Relaxed structures from a DFT study of the etch step (*O)4Si + HCl(g) → (*O)3SiCl + *OH (HCl breaking the Si-O back bond) on bare α-quartz SiO2(0001), closed by siloxane bridges

They can include metastable forms, forms that only their symmetry keeps from distorting, and reference structures, such as a clean host or a free molecule. Many lattices were held, and may come from another functional. Learned potentials proposed many of the starting structures, and made any amorphous part.

A slab (1 Cl, 15 H, 77 O and 35 Si atoms), relaxed in r2SCAN+rVV10 with the first 56 atoms held:
128
Lattice="12.8783 0 0 -6.4392 11.153 0 0 0 25" pbc="T T F"
O 4.898 0.035 6
H 0.004 0.703 6.009
O 0.299 1.628 6
H 8.283 2.296 6.009
O 8.578 3.221 6
H 3.683 3.89 6.009
O 3.978 4.815 6
H -0.916 5.483 6.009
O -0.621 6.408 6
H 7.363 7.076 6.009
O 7.658 8.001 6
H 2.764 8.669 6.009
O 3.058 9.595 6
H -1.836 10.263 6.009
H 6.634 0.006 6.192
H 2.035 1.599 6.192
H 10.314 3.192 6.192
H 5.714 4.786 6.192
H 1.115 6.379 6.192
H -3.484 7.972 6.192
H 4.794 9.565 6.192
O 7.541 0.274 6.441
O 2.942 1.867 6.441
O -1.658 3.46 6.441
O 6.621 5.053 6.441
O 2.022 6.647 6.441
O -2.578 8.24 6.441
O 5.701 9.833 6.441
Si 4.106 0.968 7.098
Si -0.493 2.562 7.098
Si 7.786 4.155 7.098
Si 3.187 5.748 7.098
Si -1.413 7.341 7.098
Si 6.866 8.935 7.098
Si 2.267 10.528 7.098
O 9.677 0.513 7.697
O 5.077 2.107 7.697
O 0.478 3.7 7.697
O 8.757 5.293 7.697
O 4.157 6.887 7.697
O -0.442 8.48 7.697
O -5.042 10.073 7.697
O -0.869 1.538 8.291
O 7.41 3.131 8.291
O 2.81 4.724 8.291
O -1.789 6.317 8.291
O 6.49 7.911 8.291
O 1.891 9.504 8.291
O -2.709 11.097 8.291
Si 10.744 0.739 8.89
Si 6.144 2.333 8.89
Si 1.545 3.926 8.89
Si -3.054 5.519 8.89
Si 5.225 7.113 8.89
Si 0.625 8.706 8.89
Si -3.974 10.299 8.89
O 6.566 0.891 9.475
O 1.982 2.49 9.458
O 5.634 5.668 9.461
O 0.996 7.247 9.478
O -3.543 8.874 9.472
O 4.679 10.499 9.569
O 9.871 1.816 9.714
O 10.337 4.21 9.693
O 1.871 0.006 10.133
O 5.552 3.173 10.131
O 0.951 4.758 10.146
O 9.126 6.397 10.055
O 4.61 7.967 10.105
O 0.09 9.55 10.155
Si 1.932 1.506 10.729
Si 5.553 4.671 10.718
Si 0.974 6.261 10.74
Si -3.679 7.855 10.704
Si 0.076 11.055 10.741
Si 10.14 2.977 10.797
Si 4.602 9.432 10.776
H -1.04 4.552 11.447
O 0.67 1.74 11.722
O 3.213 1.828 11.664
O 4.233 4.792 11.657
O 6.796 5.017 11.693
O -0.34 6.248 11.73
O 2.201 6.642 11.71
O 7.912 8.014 11.674
O -2.399 8.113 11.667
O 3.295 9.454 11.734
O 5.867 9.705 11.737
O -1.258 11.132 11.661
O 7.727 0.278 11.755
O 8.881 3.249 11.793
O -1.408 3.709 11.808
Cl 10.787 1.133 12.063
Si 0.605 1.498 13.34
Si 3.339 1.902 13.282
Si 4.218 4.626 13.282
Si 6.929 5.149 13.304
Si 2.352 6.696 13.33
Si 7.886 7.861 13.298
Si -2.276 8.272 13.275
Si 6.003 9.902 13.34
Si -1.309 10.952 13.279
Si 7.832 0.33 13.383
Si 8.792 3.042 13.412
Si -0.374 6.263 13.383
Si 3.29 9.385 13.363
Si -1.295 3.547 13.539
O -1.205 9.394 13.65
O 4.37 3.07 13.674
O 7.97 6.305 13.684
O -5.846 11.083 13.68
O 3.786 0.458 13.832
O 2.846 5.25 13.841
O 3.377 7.83 13.785
O 8.711 1.537 13.944
O 7.471 3.779 13.933
O -0.304 4.747 13.889
O 5.463 5.437 13.913
O -1.752 6.879 13.887
O 6.577 8.515 13.929
O -3.705 8.611 13.916
O 1.954 10.069 13.914
O 6.358 0.547 13.983
O 1.919 2.198 13.96
O 0.902 7.04 13.952
O 4.565 10.115 14.024
O -0.593 2.245 14.106
O 10.1 3.74 14.076

A slab (1 Cl, 15 H, 77 O and 35 Si atoms), relaxed in r2SCAN+rVV10 with the first 56 atoms held:
128
Lattice="12.8783 0 0 -6.4392 11.153 0 0 0 25" pbc="T T F"
O 4.898 0.035 6
H 0.004 0.703 6.009
O 0.299 1.628 6
H 8.283 2.296 6.009
O 8.578 3.221 6
H 3.683 3.89 6.009
O 3.978 4.815 6
H -0.916 5.483 6.009
O -0.621 6.408 6
H 7.363 7.076 6.009
O 7.658 8.001 6
H 2.764 8.669 6.009
O 3.058 9.595 6
H -1.836 10.263 6.009
H 6.634 0.006 6.192
H 2.035 1.599 6.192
H 10.314 3.192 6.192
H 5.714 4.786 6.192
H 1.115 6.379 6.192
H -3.484 7.972 6.192
H 4.794 9.565 6.192
O 7.541 0.274 6.441
O 2.942 1.867 6.441
O -1.658 3.46 6.441
O 6.621 5.053 6.441
O 2.022 6.647 6.441
O -2.578 8.24 6.441
O 5.701 9.833 6.441
Si 4.106 0.968 7.098
Si -0.493 2.562 7.098
Si 7.786 4.155 7.098
Si 3.187 5.748 7.098
Si -1.413 7.341 7.098
Si 6.866 8.935 7.098
Si 2.267 10.528 7.098
O 9.677 0.513 7.697
O 5.077 2.107 7.697
O 0.478 3.7 7.697
O 8.757 5.293 7.697
O 4.157 6.887 7.697
O -0.442 8.48 7.697
O -5.042 10.073 7.697
O -0.869 1.538 8.291
O 7.41 3.131 8.291
O 2.81 4.724 8.291
O -1.789 6.317 8.291
O 6.49 7.911 8.291
O 1.891 9.504 8.291
O -2.709 11.097 8.291
Si 10.744 0.739 8.89
Si 6.144 2.333 8.89
Si 1.545 3.926 8.89
Si -3.054 5.519 8.89
Si 5.225 7.113 8.89
Si 0.625 8.706 8.89
Si -3.974 10.299 8.89
O 10.194 4.05 9.412
O 4.714 10.436 9.441
O 6.547 0.88 9.45
O 1.947 2.471 9.459
O 5.641 5.664 9.455
O 0.976 7.246 9.486
O -3.544 8.86 9.466
O 10.156 1.574 10.138
O 5.545 3.166 10.129
O 0.971 4.748 10.145
O -3.632 6.359 10.135
O 4.625 7.945 10.13
O 0.06 9.553 10.141
O -4.58 11.136 10.135
Si 1.884 1.48 10.72
Si 10.254 3.09 10.704
Si 5.568 4.667 10.714
Si 0.937 6.245 10.748
Si -3.616 7.857 10.722
Si 4.629 9.448 10.705
Si 0.05 11.054 10.724
H -0.472 2.994 11.342
O -1.303 3.447 11.538
O 5.181 0 11.681
O 7.736 0.293 11.679
O 0.561 1.662 11.676
O 3.12 1.813 11.697
O 4.262 4.794 11.669
O 6.833 4.981 11.668
O -0.35 6.254 11.737
O 2.197 6.623 11.688
O 7.948 7.988 11.663
O -2.359 8.179 11.691
O 3.323 9.572 11.657
O 5.886 9.795 11.66
O 9.064 3.307 11.773
Si 7.88 0.364 13.296
Si 0.511 1.478 13.318
Si 3.262 1.91 13.313
Si 4.237 4.63 13.293
Si 6.985 5.072 13.282
Si 2.334 6.702 13.305
Si 7.91 7.816 13.286
Si -2.235 8.271 13.309
Si 3.292 9.421 13.283
Si 6.027 9.886 13.273
Si -1.287 10.998 13.308
Si 8.958 3.06 13.372
Si -0.394 6.141 13.364
O -5.819 11.058 13.634
O 8.953 1.483 13.7
O 4.292 3.073 13.695
O 7.99 6.259 13.673
O 3.36 7.869 13.698
O -1.211 9.441 13.707
O 7.552 3.682 13.847
O 6.566 8.482 13.845
O 1.951 10.088 13.841
O 3.801 0.501 13.871
O 6.422 0.622 13.934
O 1.806 2.212 13.939
O -0.29 4.641 13.922
O 2.897 5.297 13.859
O 5.532 5.35 13.925
O -1.731 6.855 13.887
O 0.882 6.956 13.943
O -3.693 8.568 13.928
O 4.577 10.171 13.912
O -0.816 2.067 13.975
O 10.114 3.784 14.218
Si -1.226 3.511 14.579
Cl -0.982 3.504 16.579

A slab (1 Cl, 15 H, 77 O and 35 Si atoms), relaxed in r2SCAN+rVV10 with the first 56 atoms held:
128
Lattice="12.8783 0 0 -6.4392 11.153 0 0 0 25" pbc="T T F"
O 4.898 0.035 6
H 0.004 0.703 6.009
O 0.299 1.628 6
H 8.283 2.296 6.009
O 8.578 3.221 6
H 3.683 3.89 6.009
O 3.978 4.815 6
H -0.916 5.483 6.009
O -0.621 6.408 6
H 7.363 7.076 6.009
O 7.658 8.001 6
H 2.764 8.669 6.009
O 3.058 9.595 6
H -1.836 10.263 6.009
H 6.634 0.006 6.192
H 2.035 1.599 6.192
H 10.314 3.192 6.192
H 5.714 4.786 6.192
H 1.115 6.379 6.192
H -3.484 7.972 6.192
H 4.794 9.565 6.192
O 7.541 0.274 6.441
O 2.942 1.867 6.441
O -1.658 3.46 6.441
O 6.621 5.053 6.441
O 2.022 6.647 6.441
O -2.578 8.24 6.441
O 5.701 9.833 6.441
Si 4.106 0.968 7.098
Si -0.493 2.562 7.098
Si 7.786 4.155 7.098
Si 3.187 5.748 7.098
Si -1.413 7.341 7.098
Si 6.866 8.935 7.098
Si 2.267 10.528 7.098
O 9.677 0.513 7.697
O 5.077 2.107 7.697
O 0.478 3.7 7.697
O 8.757 5.293 7.697
O 4.157 6.887 7.697
O -0.442 8.48 7.697
O -5.042 10.073 7.697
O -0.869 1.538 8.291
O 7.41 3.131 8.291
O 2.81 4.724 8.291
O -1.789 6.317 8.291
O 6.49 7.911 8.291
O 1.891 9.504 8.291
O -2.709 11.097 8.291
Si 10.744 0.739 8.89
Si 6.144 2.333 8.89
Si 1.545 3.926 8.89
Si -3.054 5.519 8.89
Si 5.225 7.113 8.89
Si 0.625 8.706 8.89
Si -3.974 10.299 8.89
O 6.545 0.878 9.453
O 1.945 2.471 9.452
O 10.225 4.064 9.45
O 5.625 5.658 9.452
O 1.024 7.25 9.451
O -3.573 8.844 9.45
O 4.704 10.438 9.452
O 10.155 1.572 10.137
O 5.552 3.166 10.134
O 0.956 4.759 10.136
O -3.642 6.352 10.136
O 4.635 7.946 10.135
O 0.037 9.539 10.136
O -4.563 11.132 10.136
Si 1.863 1.482 10.717
Si 10.142 3.075 10.714
Si 5.539 4.668 10.716
Si 0.944 6.262 10.716
Si -3.656 7.856 10.716
Si 4.622 9.448 10.717
Si 0.023 11.041 10.717
O 7.707 0.25 11.685
O 0.549 1.588 11.666
O 3.107 1.841 11.686
O 8.83 3.185 11.664
O -1.494 3.436 11.685
O 4.227 4.776 11.665
O 6.785 5.021 11.685
O -0.371 6.365 11.664
O 2.186 6.621 11.685
O 7.908 7.964 11.663
O -2.413 8.216 11.685
O 3.308 9.555 11.664
O 5.866 9.81 11.685
O -1.29 11.147 11.666
Si 7.831 0.32 13.301
Si 0.509 1.433 13.292
Si 3.233 1.915 13.302
Si 8.782 3.026 13.286
Si -1.36 3.506 13.297
Si 4.186 4.624 13.292
Si 6.909 5.103 13.301
Si -0.412 6.219 13.29
Si 2.311 6.695 13.302
Si 7.866 7.81 13.289
Si -2.29 8.29 13.302
Si 3.267 9.402 13.29
Si 5.991 9.88 13.301
Si -1.332 10.995 13.292
O 8.866 1.478 13.703
O 4.265 3.071 13.705
O -0.339 4.667 13.71
O 7.95 6.255 13.695
O 3.344 7.85 13.704
O -1.254 9.443 13.706
O -5.854 11.035 13.707
O -0.842 2.089 13.849
O -1.766 6.866 13.843
O 6.515 8.459 13.845
O 3.76 0.497 13.851
O 6.378 0.604 13.931
O 1.778 2.194 13.932
O 7.443 3.688 13.855
O 10.057 3.792 13.93
O 2.836 5.277 13.85
O 5.457 5.384 13.931
O 0.856 6.978 13.93
O -3.744 8.571 13.93
O 1.919 10.056 13.85
O 4.537 10.162 13.931
H 9.78 5.081 15.571
Cl 9.644 5.568 16.751

A slab (1 Cl, 15 H, 77 O and 35 Si atoms), relaxed in r2SCAN+rVV10 with the first 56 atoms held:
128
Lattice="12.8783 0 0 -6.4392 11.153 0 0 0 25" pbc="T T F"
O 4.898 0.035 6
H 0.004 0.703 6.009
O 0.299 1.628 6
H 8.283 2.296 6.009
O 8.578 3.221 6
H 3.683 3.89 6.009
O 3.978 4.815 6
H -0.916 5.483 6.009
O -0.621 6.408 6
H 7.363 7.076 6.009
O 7.658 8.001 6
H 2.764 8.669 6.009
O 3.058 9.595 6
H -1.836 10.263 6.009
H 6.634 0.006 6.192
H 2.035 1.599 6.192
H 10.314 3.192 6.192
H 5.714 4.786 6.192
H 1.115 6.379 6.192
H -3.484 7.972 6.192
H 4.794 9.565 6.192
O 7.541 0.274 6.441
O 2.942 1.867 6.441
O -1.658 3.46 6.441
O 6.621 5.053 6.441
O 2.022 6.647 6.441
O -2.578 8.24 6.441
O 5.701 9.833 6.441
Si 4.106 0.968 7.098
Si -0.493 2.562 7.098
Si 7.786 4.155 7.098
Si 3.187 5.748 7.098
Si -1.413 7.341 7.098
Si 6.866 8.935 7.098
Si 2.267 10.528 7.098
O 9.677 0.513 7.697
O 5.077 2.107 7.697
O 0.478 3.7 7.697
O 8.757 5.293 7.697
O 4.157 6.887 7.697
O -0.442 8.48 7.697
O -5.042 10.073 7.697
O -0.869 1.538 8.291
O 7.41 3.131 8.291
O 2.81 4.724 8.291
O -1.789 6.317 8.291
O 6.49 7.911 8.291
O 1.891 9.504 8.291
O -2.709 11.097 8.291
Si 10.744 0.739 8.89
Si 6.144 2.333 8.89
Si 1.545 3.926 8.89
Si -3.054 5.519 8.89
Si 5.225 7.113 8.89
Si 0.625 8.706 8.89
Si -3.974 10.299 8.89
O 10.227 4.063 9.447
O 6.543 0.878 9.452
O 1.945 2.471 9.452
O 5.625 5.658 9.452
O 1.024 7.251 9.452
O -3.575 8.844 9.452
O 4.705 10.439 9.454
O 10.154 1.573 10.136
O 5.556 3.167 10.136
O 0.955 4.759 10.136
O -3.642 6.351 10.137
O 4.634 7.946 10.135
O 0.034 9.539 10.135
O -4.563 11.133 10.136
Si 1.864 1.482 10.717
Si 10.143 3.076 10.71
Si 5.542 4.669 10.717
Si 0.943 6.261 10.717
Si -3.657 7.855 10.717
Si 4.623 9.448 10.718
Si 0.021 11.041 10.716
O 7.705 0.245 11.685
O 0.549 1.588 11.666
O 3.107 1.842 11.686
O 8.83 3.19 11.659
O -1.493 3.437 11.681
O 4.229 4.775 11.666
O 6.786 5.028 11.686
O -0.371 6.365 11.666
O 2.186 6.62 11.686
O 7.908 7.96 11.665
O -2.412 8.213 11.686
O 3.309 9.555 11.665
O 5.867 9.807 11.687
O -1.292 11.147 11.665
Si 7.831 0.318 13.301
Si 0.51 1.432 13.292
Si 3.233 1.915 13.302
Si 8.78 3.024 13.28
Si -1.36 3.505 13.293
Si 4.187 4.622 13.292
Si 6.911 5.103 13.302
Si -0.412 6.218 13.292
Si 2.312 6.694 13.302
Si 7.867 7.809 13.292
Si -2.288 8.289 13.302
Si 3.268 9.402 13.292
Si 5.991 9.879 13.303
Si -1.332 10.996 13.291
O 8.867 1.475 13.694
O 4.266 3.07 13.706
O -0.339 4.665 13.709
O 7.947 6.256 13.705
O 3.345 7.85 13.704
O -1.254 9.444 13.705
O -5.853 11.034 13.707
O -0.841 2.088 13.847
O 7.442 3.685 13.849
O 3.759 0.497 13.851
O 6.378 0.604 13.93
O 1.778 2.195 13.932
O 10.058 3.781 13.932
O 2.838 5.276 13.85
O 5.457 5.382 13.932
O -1.762 6.87 13.851
O 0.858 6.975 13.932
O 6.517 8.46 13.851
O -3.742 8.569 13.932
O 1.918 10.054 13.85
O 4.538 10.162 13.932
H 9.889 3.616 16
Cl 9.608 3.191 17.178

A slab (1 Cl, 15 H, 77 O and 35 Si atoms), relaxed in r2SCAN+rVV10 with the first 56 atoms held:
128
Lattice="12.8783 0 0 -6.4392 11.153 0 0 0 25" pbc="T T F"
O 4.898 0.035 6
H 0.004 0.703 6.009
O 0.299 1.628 6
H 8.283 2.296 6.009
O 8.578 3.221 6
H 3.683 3.89 6.009
O 3.978 4.815 6
H -0.916 5.483 6.009
O -0.621 6.408 6
H 7.363 7.076 6.009
O 7.658 8.001 6
H 2.764 8.669 6.009
O 3.058 9.595 6
H -1.836 10.263 6.009
H 6.634 0.006 6.192
H 2.035 1.599 6.192
H 10.314 3.192 6.192
H 5.714 4.786 6.192
H 1.115 6.379 6.192
H -3.484 7.972 6.192
H 4.794 9.565 6.192
O 7.541 0.274 6.441
O 2.942 1.867 6.441
O -1.658 3.46 6.441
O 6.621 5.053 6.441
O 2.022 6.647 6.441
O -2.578 8.24 6.441
O 5.701 9.833 6.441
Si 4.106 0.968 7.098
Si -0.493 2.562 7.098
Si 7.786 4.155 7.098
Si 3.187 5.748 7.098
Si -1.413 7.341 7.098
Si 6.866 8.935 7.098
Si 2.267 10.528 7.098
O 9.677 0.513 7.697
O 5.077 2.107 7.697
O 0.478 3.7 7.697
O 8.757 5.293 7.697
O 4.157 6.887 7.697
O -0.442 8.48 7.697
O -5.042 10.073 7.697
O -0.869 1.538 8.291
O 7.41 3.131 8.291
O 2.81 4.724 8.291
O -1.789 6.317 8.291
O 6.49 7.911 8.291
O 1.891 9.504 8.291
O -2.709 11.097 8.291
Si 10.744 0.739 8.89
Si 6.144 2.333 8.89
Si 1.545 3.926 8.89
Si -3.054 5.519 8.89
Si 5.225 7.113 8.89
Si 0.625 8.706 8.89
Si -3.974 10.299 8.89
O 6.543 0.878 9.454
O 1.946 2.471 9.451
O 10.223 4.065 9.453
O 5.626 5.658 9.45
O 1.027 7.251 9.451
O -3.574 8.845 9.453
O 4.705 10.438 9.454
O 10.151 1.572 10.134
O 5.555 3.167 10.136
O 0.956 4.759 10.136
O -3.644 6.353 10.135
O 4.638 7.946 10.137
O 0.035 9.538 10.136
O -4.565 11.132 10.135
Si 1.863 1.481 10.715
Si 10.138 3.074 10.716
Si 5.544 4.669 10.715
Si 0.943 6.262 10.716
Si -3.657 7.855 10.717
Si 4.624 9.448 10.718
Si 0.023 11.04 10.718
O 7.706 0.245 11.687
O 0.551 1.59 11.666
O 3.108 1.839 11.683
O 8.825 3.182 11.664
O -1.495 3.428 11.684
O 4.228 4.777 11.662
O 6.786 5.03 11.686
O -0.371 6.373 11.662
O 2.187 6.619 11.687
O 7.908 7.961 11.666
O -2.413 8.213 11.686
O 3.311 9.552 11.668
O 5.868 9.81 11.687
O -1.291 11.146 11.667
Si 7.832 0.32 13.303
Si 0.507 1.437 13.291
Si 3.237 1.912 13.297
Si 8.784 3.03 13.29
Si -1.37 3.506 13.299
Si 4.189 4.623 13.286
Si 6.911 5.103 13.302
Si -0.414 6.216 13.288
Si 2.31 6.695 13.303
Si 7.867 7.809 13.292
Si -2.288 8.285 13.302
Si 3.269 9.4 13.294
Si 5.994 9.883 13.303
Si -1.332 10.992 13.293
O 8.863 1.478 13.704
O 4.264 3.071 13.703
O -0.328 4.66 13.689
O 7.944 6.257 13.706
O 3.345 7.847 13.708
O -1.254 9.44 13.706
O -5.851 11.04 13.707
O 3.758 0.495 13.849
O 2.833 5.269 13.847
O -1.763 6.865 13.848
O 6.377 0.599 13.933
O -0.837 2.094 13.854
O 1.781 2.205 13.928
O 7.436 3.685 13.85
O 10.056 3.791 13.928
O 5.455 5.385 13.93
O 0.857 6.97 13.934
O 6.52 8.465 13.852
O -3.741 8.568 13.933
O 1.921 10.056 13.852
O 4.539 10.161 13.934
H 1.468 4.016 15.514
Cl 1.164 4.199 16.745
